Nb2C (P-3m1)
functional: PBEsol
phonon-limited resistivity at 300 K: 35.0 μΩ cm
expt.: Nb2C (hcp, P63/mmc): resistivity = 65 μΩ cm (298 K)

Ti2Be2C3 (01-18) surface (R-3m)
functional: r2SCAN
work function: 4.45 eV

In2S (P-3m1)
functional: HSE06
density: 5.59 g/cm³
energy above competing phases: 130 meV/atom
expt.: In2S (phase not stated): density = 5.87 g/cm³

Sr2Bi2ZnTi3O12 (C2)
functional: r2SCAN
shear modulus: 50 GPa
Young's modulus: 130 GPa

CaNb2O6 (P-3), gap: HSE06, wavelength: 589, thickness: 500
functional: r2SCAN
theoretical Kane energy of the transition across the least direct gap: 0.22 eV

KMgPO4 (P63)
functional: PBEsol
least principal strain coefficient in a field along the polar axis: -1.9 pC/N
largest coupling of a shear thickness vibration: 3.5 %
largest transverse coefficient e31,f of a clamped film: 0.22 C/m²
largest harvesting figure e31,f²/ε: 0.8 GPa

Tm2CdO2Cl4 (P-3m1)
functional: r2SCAN+D4
lattice thermal conductivity along a at 300 K by the Boltzmann equation in r2SCAN: 10.55 W/(m K)
lattice thermal conductivity along b at 300 K by the Boltzmann equation in r2SCAN: 10.55 W/(m K)
lattice thermal conductivity along c at 300 K by the Boltzmann equation in r2SCAN: 0.46 W/(m K)
share of the heat-carrying phonons' scattering that is by four-phonon collisions at 300 K by the Boltzmann equation in r2SCAN: 7.0 %
free path beyond which half of the heat is carried at 300 K by the Boltzmann equation in r2SCAN: 31.8 nm
mean lattice thermal conductivity with one isotope of each element at 300 K by the Boltzmann equation in r2SCAN: 7.24 W/(m K)

Pb4O7 (Fd-3m)
functional: r2SCAN
volume: 14.7 Å³ per atom

Bi3Ti3O11 (P2/c)
functional: r2SCAN with the gap of HSE06, with independent particles
film's extinction coefficient k at 248 nm: 1.27
film's refractive index n at 248 nm: 3.04

Ga2AlP3 (Pmma)
functional: r2SCAN
magnetic moment: 0.00 μB per atom

Os5Al3 (P4/mmm)
functional: r2SCAN
formation energy: -0.25 eV per atom

Zr2N (101) surface (P42/mnm)
functional: r2SCAN
work function: 3.04 eV

InSnO2 (I4/mmm)
functional: r2SCAN
formation energy: -1.46 eV per atom

AsP7 (Pm)
functional: HSE06
volume: 21.3 Å³ per atom

Cu3GeTa2NbO11 (C2221)
functional: r2SCAN+U
formation energy: -2.25 eV per atom

Ba3SrZr4O12 (P42/nmc)
functional: r2SCAN
density: 5.99 g/cm³
cohesive energy: 6.81 eV/atom

ScGe3Te6 (P312)
functional: r2SCAN
bulk modulus: 20 GPa

RaTl (Cmcm)
functional: r2SCAN
density: 7.93 g/cm³
energy above competing phases: 12 meV/atom
cohesive energy: 2.19 eV/atom
states at Fermi level: 0.17 per eV per atom

Sr3PbHf4Ge4O20 (C2)
functional: HSE06
lattice thermal conductivity along a at 300 K by the Boltzmann equation in HSE06: 1.49 W/(m K)
lattice thermal conductivity along b at 300 K by the Boltzmann equation in HSE06: 1.49 W/(m K)
lattice thermal conductivity along c at 300 K by the Boltzmann equation in HSE06: 1.53 W/(m K)
free path beyond which half of the heat is carried at 300 K by the Boltzmann equation in HSE06: 4.8 nm
mean lattice thermal conductivity with one isotope of each element at 300 K by the Boltzmann equation in HSE06: 1.55 W/(m K)
share of the heat-carrying phonons' scattering that is by four-phonon collisions at 300 K by the Boltzmann equation in HSE06: 14.3 %

TlTiS2 (P63/mmc)
functional: r2SCAN
magnetic moment: 0.00 μB per atom

PdPt2Te3 (0001) surface (P63/mmc)
functional: r2SCAN+rVV10
surface energy: 0.39 J/m²

Li2BaMg4 (I4/mmm)
functional: r2SCAN
density: 2.13 g/cm³
energy above competing phases: 58 meV/atom
cohesive energy: 1.73 eV/atom
states at Fermi level: 0.51 per eV per atom

Ga3AsS3 (Pmn21)
functional: r2SCAN+rVV10
density: 4.08 g/cm³
energy above competing phases: 22 meV/atom
cohesive energy: 3.74 eV/atom

Ti3CdO (Pm-3m)
functional: r2SCAN
volume: 14.7 Å³ per atom